Formula & Symmetry & Theory & Remark & E_mix (ref. Sr6ZrO8 and Ba6ZrO8, both Fm-3m) [meV/atom] \\
\hline
Ba5SrZrO8 & Immm, no. 71 & HSE06 & doubtful: it includes the strain energy of another functional's geometry & 11.75 \\